DFT results

[r2SCAN molecular dynamics] hydroxylated monoclinic HfO2(001), with 7.6 bridging OH per nm², then modified (added HCl: 0.9 per nm²), recoil ejection of Cl from the surface, single trajectory, topmost Cl bonded to 1 surface Hf atom and given 6.365 eV of kinetic energy along the outward normal, 1.06 nm² supercell, T = 0 K: atomic-sphere-projected spin magnetic moment of the chlorine at 8.8 fs into the trajectory = 0.00 μ_B, atomic-sphere-projected spin magnetic moment of the chlorine at 17.8 fs into the trajectory = 0.00 μ_B, atomic-sphere-projected spin magnetic moment of the chlorine at 28.3 fs into the trajectory = 0.00 μ_B, atomic-sphere-projected spin magnetic moment of the chlorine at 38.8 fs into the trajectory = 0.00 μ_B, atomic-sphere-projected spin magnetic moment of the chlorine at 50.8 fs into the trajectory = 0.00 μ_B